First-principles data

formula & symmetry & theory & result \\
\hline
Mg$_2$BiBr & R-3m, #166 & PBEsol & near-Fermi-level density of states (DOS, window half-width ≈ 0.2 eV) 0.138 states/eV per atom \\
Mg$_3$B$_5$C & Amm2, #38 & PET-OMAD-S (machine-learned potential) & arithmetic mean of the Voigt and Reuss shear moduli 137.9 GPa; Hill-averaged Young's modulus 322.9 GPa \\